First-principles data

Formula	Space group	Case	Theory	Remark	Result
HfSiC2	P63mc	-	PBE	-	hole mass (harmonic mean over directions) 0.420 m_e
WMo<sub>3</sub>S<sub>4</sub>Te<sub>4</sub>	No. 6	-3% isotropic strain within the (001) plane	MS2	-	hole mass (harmonic mean over directions) 2.105 m_e
RbLaS2	R-3m	[0001] axis strained uniaxially by -1.6%	PBE	doubtful	hole mass (harmonic mean over directions) 0.767 m_e
Ga2TeSe	P3m1	-1.2% biaxial strain in the (0001) plane	PBE+D3(BJ)	-	hole mass (harmonic mean over directions) 0.146 m_e; energy relative to the unstrained cell 2.518 meV/atom; mean in-plane stress, positive in tension -1.174 GPa
c-hafnium oxide	-	-	PBE	-	hole mass (harmonic mean over directions) 0.725 m_e
ZnCdIn<sub>4</sub>Se<sub>8</sub>	No. 5	-1% [001] uniaxial strain	r2SCAN	-	hole mass (harmonic mean over directions) 0.327 m_e; energy relative to the unstrained cell 0.489 meV/atom; uniaxial stress, positive in tension -0.497 GPa
SnSi<sub>4</sub>C<sub>5</sub>	No. 119	-3% isotropic strain within the (100) plane	PBEsol	-	hole mass (harmonic mean over directions) 0.549 m_e; energy relative to the unstrained cell 33.20 meV/atom; mean in-plane stress, positive in tension -16.08 GPa
ScInAl2N4	Pm	+2.4% uniaxial strain along [010]	PBE	doubtful	hole mass (harmonic mean over directions) 1.224 m_e
LiAsCr<sub>4</sub>O<sub>8</sub>	No. 44	-	r2SCAN	doubtful	hole mass (harmonic mean over directions) 1.777 m_e
θ-Al2O3	C2/m	at 10 GPa	PBEsol	-	hole mass (harmonic mean over directions) 3.476 m_e
KAgSiF6	F-43m	-	PBEsol	doubtful	hole mass (harmonic mean over directions) 5.555 m_e
KSrCO3F	P-6m2	+2% biaxial strain in the (0001) plane, other dimensions held	PBEsol	doubtful	hole mass (harmonic mean over directions) 1.855 m_e
indium vanadate (InVO<sub>4</sub>)	No. 65	-	AM05	-	hole mass (harmonic mean over directions) 2.036 m_e
rutile SnO2	P42/mnm	+1% biaxial strain in the (001) plane	PBE	-	hole mass (harmonic mean over directions) 1.490 m_e; energy relative to the unstrained cell 1.809 meV/atom; mean in-plane stress, positive in tension 2.539 GPa
Sr<sub>2</sub>ZrTiO<sub>6</sub>	No. 38	-	PBEsol	doubtful	hole mass (harmonic mean over directions) 1.394 m_e
Ba<sub>2</sub>TiSnO<sub>6</sub>	No. 123	same cell size and shape as Sr<sub>2</sub>TiSnO<sub>6</sub>	LAK	doubtful	hole mass (harmonic mean over directions) 1.293 m_e